Computed values

r2SCAN predicts that an O atom (bonded to 1 In and 3 Zn; 2.47 Å from the defect) at interstitial H (charge -1; as H on metal; nearest metals Ga at 1.7 Å, Zn at 1.8 Å, Zn at 2.6 Å, In at 3.0 Å and Ga at 3.1 Å) in amorphous InGaZnO4 (cooled at 270 K/ps) (remark: not checked against measurements; a learned potential made the glass; usually not the lowest form at this charge; without the cell's charged background, about 0.2 eV higher per unit of positive charge; with the core hole its sign may differ) has an initial-state O 1s core-level shift (CLS) from the mean O binding energy in the defect-free film of -0.20 eV and a ΔE_B(O 1s, initial state) with respect to the same site in the defect-free cell of -0.24 eV.
r2SCAN gives an O atom (bonded to 1 In and 4 Zn; 3.04 Å from the defect) at an O vacancy (charge +2; the missing O was bonded to 1 In and 3 Zn; nearest metals Zn at 2.0 Å, Zn at 2.3 Å, In at 2.6 Å, Zn at 2.7 Å and Zn at 3.3 Å) in amorphous In-Zn-O with In:Zn = 1:3 (remark: not checked against measurements; a learned potential made the glass; without the cell's charged background, about 0.2 eV higher per unit of positive charge; with the core hole its sign may differ) an initial-state O 1s core-level shift (CLS) from the mean O binding energy in the defect-free film of 0.36 eV and a ΔE_B(O 1s, initial state) with respect to the same site in the defect-free cell of 0.02 eV.
r2SCAN predicts that an O atom (bonded to 4 In; 3.27 Å from the defect) at an O vacancy holding one H (charge +1; as H on metal; the missing O was bonded to 3 In; nearest metals In at 1.9 Å, In at 2.0 Å, In at 2.9 Å, In at 3.6 Å and In at 3.7 Å) in In2O3 in the amorphous phase (remark: not checked against measurements; a learned potential made the glass; without the cell's charged background, about 0.2 eV higher per unit of positive charge; with the core hole its sign may differ) has an initial-state O 1s core-level shift (CLS) from the mean O binding energy in the defect-free film of 0.39 eV and a ΔE_B(O 1s, initial state) with respect to the same site in the defect-free cell of 0.08 eV.
r2SCAN predicts that an O atom (bonded to 3 In and 1 Zn; 3.12 Å from the defect) at an O vacancy holding one H (charge -1; as H on metal; the missing O was bonded to 1 In and 2 Zn; nearest metals Zn at 1.9 Å, Zn at 2.2 Å, In at 2.4 Å, In at 2.8 Å and Zn at 3.1 Å) in amorphous In-Ga-Zn oxide (In:Ga:Zn = 2:1:3) (remark: not checked against measurements; a learned potential made the glass; it may ionize in a larger cell; metals trap two of the electrons, and in HSE06 such forms are almost never as stable as charge +1; without the cell's charged background, about 0.2 eV higher per unit of positive charge; with the core hole its sign may differ) has an initial-state O 1s core-level shift (CLS) from the mean O binding energy in the defect-free film of 0.21 eV and a ΔE_B(O 1s, initial state) with respect to the same site in the defect-free cell of 0.32 eV.
r2SCAN predicts that an O atom (bonded to 3 In and 1 Zn; 3.06 Å from the defect) at an O vacancy (charge +2; the missing O was bonded to 2 In and 2 Zn; nearest metals Zn at 2.4 Å, In at 2.4 Å, In at 2.4 Å, Zn at 2.9 Å and Zn at 3.4 Å) in amorphous indium gallium zinc oxide with an atomic ratio of In:Ga:Zn = 1:1:4 (remark: not checked against measurements; a learned potential made the glass; without the cell's charged background, about 0.2 eV higher per unit of positive charge; with the core hole its sign may differ) has an initial-state O 1s core-level shift (CLS) from the mean O binding energy in the defect-free film of 0.17 eV and a ΔE_B(O 1s, initial state) with respect to the same site in the defect-free cell of 0.45 eV.
r2SCAN predicts that an O atom (bonded to 1 In, 1 Ga and 1 Zn; 3.63 Å from the defect) at an O vacancy holding one H (charge +1; as H on metal; the missing O was bonded to 3 Ga and 1 Zn; nearest metals Ga at 1.8 Å, Ga at 2.2 Å, Ga at 2.3 Å, Zn at 2.3 Å and Ga at 2.9 Å) in amorphous indium gallium zinc oxide with an atomic ratio of In:Ga:Zn = 1:3:2 (remark: not checked against measurements; a learned potential made the glass; without the cell's charged background, about 0.2 eV higher per unit of positive charge; with the core hole its sign may differ) has an initial-state O 1s core-level shift (CLS) from the mean O binding energy in the defect-free film of -0.44 eV and a ΔE_B(O 1s, initial state) with respect to the same site in the defect-free cell of 0.13 eV.
r2SCAN predicts that an O atom (neighbours In at 2.03 Å (which has 5 O), In at 2.10 Å (6 O), In at 2.12 Å (6 O)) in amorphous indium gallium zinc oxide with an atomic ratio of In:Ga:Zn = 2:1:1 (non-defective cell, melt-quench realization 6) (remark: not checked against measurements; a learned potential made the glass) has an initial-state O 1s core-level shift (CLS) from the mean O binding energy in the defect-free film of -0.52 eV.
r2SCAN gives an O atom (bonded to 1 In, 1 Ga and 1 Zn; 3.35 Å from the defect) at interstitial H (charge -1; as H on metal; nearest metals Zn at 1.6 Å, Zn at 2.0 Å, Ga at 2.5 Å, In at 3.2 Å and In at 3.2 Å) in amorphous indium gallium zinc oxide with an atomic ratio of In:Ga:Zn = 4:2:3 (remark: not checked against measurements; a learned potential made the glass; usually not the lowest form at this charge; without the cell's charged background, about 0.2 eV higher per unit of positive charge; with the core hole its sign may differ) an initial-state O 1s core-level shift (CLS) from the mean O binding energy in the defect-free film of -0.12 eV and a ΔE_B(O 1s, initial state) with respect to the same site in the defect-free cell of 0.01 eV.
r2SCAN gives an O atom (bonded to 2 In and 1 Ga; to 2 In and 2 Ga without the defect; 3.87 Å from the defect) at an O vacancy holding two H (charge +2; as one H on metal and a hydroxyl; the missing O was bonded to 2 In and 1 Ga; nearest metals Ga at 1.9 Å, In at 2.3 Å, In at 2.3 Å, Ga at 3.6 Å and In at 3.7 Å) in amorphous In-Ga-O with In:Ga = 1:1 (remark: not checked against measurements; a learned potential made the glass; without the cell's charged background, about 0.2 eV higher per unit of positive charge; with the core hole its sign may differ) an initial-state O 1s core-level shift (CLS) from the mean O binding energy in the defect-free film of 0.02 eV and a ΔE_B(O 1s, initial state) with respect to the same site in the defect-free cell of -0.02 eV.
r2SCAN predicts that an O atom (bonded to 2 In, 1 Ga and 2 Zn; 3.29 Å from the defect) at an O vacancy holding one H (charge -1; as H on metal; the missing O was bonded to 2 Ga and 1 Zn; nearest metals In at 1.8 Å, Zn at 2.1 Å, Ga at 2.7 Å, In at 3.0 Å and Ga at 3.1 Å) in amorphous indium gallium zinc oxide with an atomic ratio of In:Ga:Zn = 1:1:2 (remark: not checked against measurements; a learned potential made the glass; it may ionize in a larger cell; metals trap two of the electrons, and in HSE06 such forms are almost never as stable as charge +1; without the cell's charged background, about 0.2 eV higher per unit of positive charge; with the core hole its sign may differ) has an initial-state O 1s core-level shift (CLS) from the mean O binding energy in the defect-free film of -0.59 eV and a ΔE_B(O 1s, initial state) with respect to the same site in the defect-free cell of -0.58 eV.
r2SCAN predicts that an O atom (bonded to 3 In and 1 Zn; to 2 In and 2 Zn without the defect; 2.86 Å from the defect) at an O vacancy holding one H (charge +1; as H on metal; the missing O was bonded to 4 In and 1 Zn; nearest metals Zn at 1.9 Å, In at 2.4 Å, In at 2.6 Å, In at 2.8 Å and In at 2.8 Å) in amorphous In-Zn-O with In:Zn = 5:1 (remark: not checked against measurements; a learned potential made the glass; without the cell's charged background, about 0.2 eV higher per unit of positive charge; with the core hole its sign may differ) has an initial-state O 1s core-level shift (CLS) from the mean O binding energy in the defect-free film of -0.14 eV and a ΔE_B(O 1s, initial state) with respect to the same site in the defect-free cell of -0.03 eV.
r2SCAN predicts that an O atom (bonded to 1 In and 2 Zn; to 1 In and 3 Zn without the defect; 3.45 Å from the defect) at interstitial H (charge -1; as H on metal; nearest metals Zn at 1.7 Å, In at 1.8 Å, In at 2.7 Å, Zn at 3.3 Å and In at 3.4 Å) in amorphous indium gallium zinc oxide with an atomic ratio of In:Ga:Zn = 1:3:6 (remark: not checked against measurements; a learned potential made the glass; usually not the lowest form at this charge; without the cell's charged background, about 0.2 eV higher per unit of positive charge; with the core hole its sign may differ) has an initial-state O 1s core-level shift (CLS) from the mean O binding energy in the defect-free film of -1.10 eV and a ΔE_B(O 1s, initial state) with respect to the same site in the defect-free cell of -0.71 eV.